First-principles data

| Crystal | Symmetry | System | Theory | Remark | Result |
|---|---|---|---|---|---|
| SrAg3F6 | Cmmm, No. 65 | - | r²SCAN | - | formation energy -2.09 eV/atom |
| Ba2Ge5Si3O18 | P-6, No. 174 | - | DD-r2SCANH with spin-orbit coupling | - | calculated band gap 7.25 eV |
| CsSi3BP4 | P21/m, No. 11 | - | vdW-DF-cx | - | volume 23.1 Å³/atom |
| TlNbO4 | C2/c, No. 15 | - | r²SCAN | with spin-orbit coupling | energy above competing phases 51 meV/atom |
| RbSc4TaB8O2 | R-3m, No. 166 | - | r2SCAN+rVV10 | - | formation energy -1.41 eV/atom |
| ordered GeSe0.2S0.8 | Cm, No. 8 | - | r²SCAN | - | net magnetic moment 0.00 μB/atom |
| Rb4Ba4TiNb2WO15(O2) | P1 | - | r²SCAN | - | density 4.89 g/cm³; energy above competing phases 36 meV/atom; cohesive energy 5.66 eV/atom |
| FePd | P4/nmm | (103) surface | r²SCAN | - | surface energy 1.80 J/m2 |
| BiAlO3 | Pcca, No. 54 | - | r²SCAN | - | calculated band gap 2.82 eV |
| Li2C2 | Immm | - | r2SCAN, without spin-orbit coupling, over all directions | - | mean electron effective mass 0.62 m_e |
| Cu6IrO8 | Immm, No. 71 | - | r²SCAN | - | density 6.79 g/cm³; energy above competing phases 87 meV/atom; cohesive energy 4.27 eV/atom; states at Fermi level 0.10 per eV per atom |
| LiCu3BeSi2SeS6 | Cc, No. 9 | (010) surface, slab: large | the study of adsorption in HSE06 (starting from r2SCAN's structures) | at this coverage | adsorption energy of H by HSE06 -0.07 eV |